* CaHPZn (space group P6<sub>3</sub>mc): SevenNet-l3i5 (machine-learned potential) volume 17.1 Å³/atom
* B<sub>4</sub>CrLu (space group Cmmm): OFR2 volume 9.3 Å³/atom
* Pb7Bi2 (space group P-31m), -0.8% biaxial strain in the (0001) plane: DFT (PBEsol) volume 29.9 Å³/atom
* Co6Al (space group R-3): DFT (PBEsol) volume 10.9 Å³/atom
* Sc2CoAl4Ge2 (space group I4/mmm), -1.2% biaxial strain in the (100) plane: DFT (PBEsol) volume 16.3 Å³/atom
* B<sub>2</sub>BaBe<sub>2</sub>F<sub>2</sub>NiO<sub>6</sub> (space group P-3): r2SCAN meta-GGA volume 9.9 Å³/atom
* Al<sub>5</sub>Hf<sub>2</sub>Ir (space group C2/m): HSE03 volume 17.0 Å³/atom
* Au<sub>6</sub>La<sub>2</sub>Zn (space group P-3m1): r2SCAN meta-GGA volume 21.7 Å³/atom
* MgS<sub>3</sub>Si (space group C2/c): r2SCAN meta-GGA volume 19.9 Å³/atom
* Ag<sub>6</sub>As<sub>2</sub>Sr (space group P4/mmm), external pressure of 3 GPa: OFR2 volume 18.8 Å³/atom
* AlB<sub>2</sub> (space group P6/mmm), uniaxially strained by +1% along [1-100]: DFT (PBEsol) volume 8.5 Å³/atom
* Ga5AlN3P3 (space group P3m1): PET-MAD-S 1.6 (machine-learned potential) volume 15.4 Å³/atom